Formula & Case & Method & Remark & Net s spin on the atom (in its PAW sphere) [electrons] & Net p spin on the atom (in its PAW sphere) [electrons] \\
\hline
InGaZnO₄ (amorphous, low density, 5.24 g/cm³) & O atom (neighbours Ga at 1.82 Å (which has 4 O), Zn at 2.03 Å (3 O), In at 2.12 Å (5 O); 3.04 Å from the defect) at an O vacancy (charge +1; the missing O was bonded to 1 Ga and 2 Zn; nearest metals Ga at 1.5 Å, Zn at 1.8 Å, Zn at 2.1 Å, Zn at 3.4 Å and Ga at 3.6 Å) & DFT (r2SCAN) & a learned potential made the glass; this form is never the stable one in HSE06 & 0.009 & 0.057 \\